First-principles data

At the DFT (r2SCAN) level, a (100)-oriented Ba1 Co1 O8 Te2 surface in C2/m, #12 (film 8.5 angstroms in thickness) shows a net magnetization of 0.25 μB per atom.